Pb2CaS3 in I4/mmm
functional: DFT (PBEsol)
remark: doubtful
mean high-frequency relative permittivity: 12.34
long-wavelength index of refraction (isotropic average): 3.513

AlGa4BP6 in P3m1
functional: DFT (PBEsol)
remark: doubtful
mean high-frequency relative permittivity: 10.36
long-wavelength index of refraction (isotropic average): 3.218

AlAuS2 in P4_2/m
functional: HLE16
mean high-frequency relative permittivity: 3.116
long-wavelength index of refraction (isotropic average): 1.765
optical birefringence (extraordinary minus ordinary): 0.004

NbCa3N3 in Cmcm
functional: DFT (PBEsol)
remark: doubtful
mean high-frequency relative permittivity: 9.887
long-wavelength index of refraction (isotropic average): 3.144